Calculated properties

- layered LiCoO2 (R-3m), on the r2SCAN+U structure: B3LYP calculated smallest direct gap 4.44 eV
- red bronze KMo$_{3}$O$_{9}$ (C2/m, #12), geometry optimized with r2SCAN: G₀W₀@r²SCAN calculated smallest direct gap 1.46 eV